DFT results

Within LAK on r2SCAN geometries, an O atom (bonded to 2 Ga and 1 Zn; 2.88 Å from the defect) at an O vacancy (charge +2; the missing O was bonded to 1 In, 1 Ga and 1 Zn; nearest metals Zn at 2.2 Å, Ga at 2.5 Å, In at 2.7 Å, Ga at 3.2 Å and In at 3.4 Å) in amorphous phase of InGaZnO₄ (3 K/ps quench) (remark: such values missed their lab check; a learned potential made the glass) is found to have a ¹⁷O quadrupolar coupling constant C_Q of 4.41 MHz.